First-principles data

| formula | symmetry | case | functional | remark | result |
|---|---|---|---|---|---|
| Ir | Fm-3m | substitutional Ga impurity | r2SCAN + defect scattering theory | - | residual resistivity per atomic percent in the dilute limit 3.94 μΩ cm per at.% |
| Al3Sc | Pm-3m | substitutional H (H_Al) in the off-centre configuration | RPBE + defect scattering theory | not checked against measurements | residual resistivity per atomic percent in the dilute limit 9.70 μΩ cm per at.% |
| Mo3Si | Pm-3n | Mo-on-Si antisite | PBEsol + defect scattering theory | not checked against measurements | residual resistivity per atomic percent in the dilute limit 24.8 μΩ cm per at.% |
| Al2Cu | I4/mcm | P substitutional on Al | LAK + defect scattering theory | not checked against measurements; another form has nearly the same energy | isotropic average of the dilute-limit defect resistivity per at.% 5.53 μΩ cm per at.% |
| PtSi | Pnma | substitutional N (N_Si) in the off-centre configuration | RPBE + defect scattering theory | not checked against measurements; the crystal distorts easily, so it may depend on the cell; a host atom left its site as it relaxed; may depend on the cell's size | isotropic average of the dilute-limit defect resistivity per at.% 54.6 μΩ cm per at.% |
| OsSi | Pm-3m | O interstitial | r2SCAN + defect scattering theory | not checked against measurements; spin-orbit coupling would change it | residual resistivity per atomic percent in the dilute limit 25.7 μΩ cm per at.% |
| Ag | Fm-3m | substitutional Mg impurity | PBEsol + defect scattering theory | - | residual resistivity per atomic percent in the dilute limit 0.519 μΩ cm per at.% |
| AlRu | Pm-3m | Ru-on-Al antisite | PBEsol + defect scattering theory | not checked against measurements | residual resistivity per atomic percent in the dilute limit 6.25 μΩ cm per at.% |